Computed values

According to r²SCAN+rVV10//rev-vdW-DF2, Nb(CH3)3Cl adsorbed on Si-terminated NbSi2(10-12) (remark: the same calculation in rev-vdW-DF2 missed its lab check; some starts fell apart, so it may be short-lived) has a formation energy ΔEf with respect to solid niobium and gaseous CH4, HCl and H2 of 0.20 eV.
At the ωB97M-V/SMD//B3LYP-D4 level, the fourth transition state in the aqueous cleavage of the Si-N bond of Si(OH)3-NH2 (a cluster model of silicon nitride) by NH2O⁻ (3 further explicit waters, etchant at 1 mol/L, associative path; at this point: Si-N breaks) shows a Si-N WBO (bond to leaving group) of 0.22, an IAO partial charge of the central Si of 1.84 e and an IAO partial charge of the leaving nitrogen atom of -0.80 e.
According to PBEsol (partly with r²SCAN force constants) + T-matrix and Boltzmann transport, Cu replacing Al in cubic aluminium antimonide (defect charge -2, concentration 1e20 cm⁻³, carrier-phonon scattering not included) (remark: the same calculation in r2SCAN missed its lab check on dopants that give free carriers; the defect's scattering is probably a little low) has a lattice thermal conductivity at 300 K with defect scattering from force-constant changes only of 33.3 W m⁻¹ K⁻¹.
According to r²SCAN, molecular O2 at an interstitial site in a-In-Zn-O (In:Zn atomic ratio 2:1) (adjacent to a void, where the charge 0 state is a triplet O2 molecule with no metal bound to either O) (remark: a learned potential made the glass; not checked against measurements, and a related check on crystals missed; one site in one model) has an effective correlation energy U_eff of 0.38 eV.
According to DD-PBE0 on HSE06 geometries, the divacancy (Vac_Ge–Vac_Ge) in germanium-I (at the measured lattice, charge -2, spin 1, about C2h symmetry, nucleus: Ge with 4 Ge at 2.45 to 2.46 Å, 6.71 Å from the atom with the most spin, mean of 2 alike) (remark: the ground state is unsure; probably depends on the cell's size; the isotropic part lacks core polarization) has an isotropic ⁷³Ge hyperfine constant of -5.21 MHz and a b(⁷³Ge) (hyperfine tensor with A∥ = a + 2b) of -0.24 MHz.
According to PBE0-D3(BJ)//ωB97X-D3(BJ), the gas-phase dissociative electron attachment e⁻ + GeCl2(thf) → GeCl(thf) + Cl⁻ (thf: tetrahydrofuran) (remark: not checked against measurements) has a thermochemical reaction threshold ΔE(0 K) of 0.60 eV.
At the HSE06 on r²SCAN geometries level, a Ga atom (bonded to 6 O; 2.55 Å from the defect) at interstitial H (charge -1; as a hydroxyl; nearest metals Ga at 2.3 Å, Ga at 2.5 Å, In at 2.7 Å, Ga at 2.9 Å and In at 3.1 Å) in amorphous In-Ga-O with In:Ga = 1:2 (remark: such values missed their lab check; a learned potential made the glass; metals trap two of the electrons, and in HSE06 such forms are almost never as stable as charge +1) shows a ⁷¹Ga quadrupole coupling C_Q (eQV_zz/h) of 28.1 MHz.
According to r²SCAN, In substituting for B at the (111) coherent twin boundary in boron nitride (BN) (F-43m, No. 216) (rotation twin, q = 0) has an indium Bader net charge at the nearest site to the fault plane of 1.68 e, a d_min(In–X) at the site nearest the fault plane, X = any neighboring atom of 1.91 Å, an indium Bader net charge away from the fault (bulk-like site) of 1.68 e, an In nearest-neighbour distance far from the fault plane of 1.913 Å and a defect relaxation volume away from the fault, in the bulk-like region of 15.9 Å3.